DFT results

| crystal | case | functional | remark | defect diffusivity at 100 °C in charge state +2, as log10(D in cm²/s) | defect diffusivity at 200 °C in charge state +2, as log10(D in cm²/s) | defect diffusivity at 300 °C in charge state +2, as log10(D in cm²/s) | defect diffusivity at 400 °C in charge state +2, as log10(D in cm²/s) |
|---|---|---|---|---|---|---|---|
| O-vacancy defect in a-InGaZnO4 cooled at 270 K ps⁻¹ | 168-atom supercell, sample 5 | HISS + transition-state theory with r2SCAN prefactors | a learned potential made the glass; not checked against measurements; the highest saddle's energy is only estimated; corrected for the glass's own relaxation; a lower path may be missing | -14.5 | -11.9 | -10.3 | -9.2 |